| Compound | Space group | Method | Remark | ion-clamped dielectric constant | Refractive index n | Birefringence Δn | Electronic zero-frequency reflectivity R(0) | Electronic polarizability volume [Å³ per formula unit] | Highest polar LO phonon frequency [1/cm] |
|---|---|---|---|---|---|---|---|---|---|
| TlAlF4 | I4/mcm | r²SCAN | has imaginary modes | 2.75 | 1.66 | 0.111 | 0.061 | 7.24 | 757 |